Calculated properties

formula, symmetry, theory, surface energy [J/m²]
(10-10)-oriented Hf5GaGe3 surface, P6_3/mcm, r²SCAN, 1.68
(0 1 -1)-oriented Cu(HSO4)2 surface, P-1, r2SCAN+U+rVV10, 0.20